DFT results

YPd2Ga (Fm-3m)
functional: HISS
lowest optical phonon at the zone centre (negative if imaginary): 68.81 cm⁻¹

Cs2AgCl (Cmcm, no. 63)
functional: GGA-PBEsol
shear modulus (Hill average): 5.40 GPa
Young's modulus (Hill average): 13.75 GPa
Poisson's ratio (Hill average): 0.273
longitudinal speed of sound in a polycrystal: 2.078 km/s
transverse speed of sound in a polycrystal: 1.161 km/s
elastic Debye temperature: 110.3 K

Co2Al2Si (P-3m1, no. 164), +1% [0001] uniaxial strain
functional: HSE
theoretical band gap: 0.00 eV

CsPN2 (Fd-3m, no. 227)
functional: r²SCAN
remark: without LO-TO splitting
highest zone-center phonon frequency: 1169 cm⁻¹